formula & symmetry & method & mean distance between the zinc site and the 4 closest atoms [Å] \\
\hline
monoclinic Zn2Cd2Se3Te & No. 6 & DFT-r2SCAN & 2.544 \\
ZnCu2SnTe3Se & Cm & DFT-r2SCAN & 2.618 \\